With AM05, we obtain for the marcasite-type osmium diphosphide(0 1 0) surface [Pnnm, #58] (17.7 Å thick film) an E_vac − E_CBM of 4.72 eV.
Calculations on the HfMoN2O2(1 1 0) surface [C2/m, #12] (3.7 Å thick film) with PBEsol yield an E_vac − E_CBM of 4.31 eV.
Calculations on the chalcopyrite silver indium sulfide(1 1 0) surface (6.2 Å thick film) with PBEsol yield an E_vac − E_CBM of 4.33 eV.
Calculations on a sheet of BiSbSe2Te with PBE yield an E_vac − E_CBM of 4.37 eV.
Calculations on the SnIrO4(1 1 0) surface [I41md, #109] (9.3 Å thick film) with PBE yield an E_vac − E_CBM of 6.22 eV.
With PBE, we obtain for the (110) surface of K3GaP2 [C2/c] (14.6 Å film) an E_vac − E_CBM of 2.30 eV.
With PW91, we obtain for the V_{Te}^{×} defect (next to 1 Bi and 2 Sb) in a sheet of BiSbTe3 (20-atom simulation cell) (remark: doubtful) an E_vac − E_CBM of 4.35 eV.
With HSE06, we obtain for the layered hexagonal aluminum nitride(11-20) surface [P63/mmc, #194] (6.6 Å thick film) an E_vac − E_CBM of 2.54 eV. Measurements on AlN (phase not stated) find an electron affinity of 1.9 eV (clean surface, approximate).